| Crystal | Space group | Method | Volume per atom [A^3/atom] |
|---|---|---|---|
| Si₂Se₃S | Fmm2 | hybrid DFT (HSE06) | 21.2 |
| TmAgSe2 | P-421m | DFT (r2SCAN) | 24.1 |
| Ca2Zn2SiAs | P-6m2 | PET-OMAD-S (machine-learned potential) | 20.8 |
| K3OBr | Pm-3m | DFT (r2SCAN) | 28.1 |
| InGeTe2 | R-3m | DFT (r2SCAN) | 28.3 |
| KRbS | F4̄3m | DFT (r2SCAN) | 36.4 |
| InZr₄MgC₂ | P6̄m2 | hybrid DFT (HSE06) | 18.6 |
| Zn₃MgO₂S₂ | Pmm2 | DFT (PBEsol) | 13.4 |
| La₂CP₃ | Imm2 | PET-OMAD-S (machine-learned potential) | 19.7 |
| InPd₂Sr | P6₃/mmc | r2SCAN+SOC | 23.7 |
| WVCN | R3̄m | DFT (PBEsol) | 9.5 |
| AgRuBa₂C | P4/mmm | MACE-MPA-0 (machine-learned potential) | 27.4 |